First-principles data

Task: estimate the PET-OMAD-S (machine-learned potential) result for Ba3MgZn2Cu6 in C2/m.
Answer: shear modulus (Hill average) 15.59 GPa, Young's modulus (Hill average) 41.74 GPa, highest zone-centre vibration of the computed cell 307.5 cm⁻¹, energy of mixing from BaMgCu2 and BaZnCu2 in the R-3m structure 6.305 meV/atom, Poisson's ratio (Hill average) 0.339 and longitudinal speed of sound in a polycrystal 3.304 km/s

Task: estimate the PET-OMat-S (machine-learned potential) result for In3Ga5Sb8 in I-4m2.
Answer: shear modulus (Hill average) 22.31 GPa, Young's modulus (Hill average) 56.40 GPa, highest zone-centre vibration of the computed cell 195.4 cm⁻¹, energy of mixing from InSb and GaSb in the F-43m structure 15.73 meV/atom, Poisson's ratio (Hill average) 0.264 and Vickers hardness (empirical estimate) 3.369 GPa